Crystal, Space group, Case, Functional, Bond length C-W (at the defect) [Å]
HZO, Pc, "O-site C adjacent to Hf-site W (C_O–W_Hf), polar ortho. phase, Hf and Zr (001) planes stacked alternately, O site of coordination number 4, net charge -2, C1 defect symmetry", PBEsol at r2SCAN's lattice, 1.876